At the DFT-HSE06 level, trigonal WMoSe2Te2 (P3m1, No. 156) (at 1.5 GPa) shows a computed band gap E_g of 0.89 eV.
At the DFT-PBEsol level, cubic IrCo3 (Pm-3m, No. 221) (on the lattice of TaCo3) shows a lowest Γ-point phonon frequency excluding acoustic modes (imaginary reported as negative) of 139.5 cm⁻¹.
According to DFT-PBEsol, rhombohedral ScInAl2O6 (R3, No. 146) (-2% biaxial strain in the (10-10) plane) has a cell volume per atom of 9.7 Å³ per atom.
At the DFT-PBEsol level, a 2D form of GeSb2Se2Te2 (remark: doubtful) shows a CBM depth below vacuum of 5.24 eV.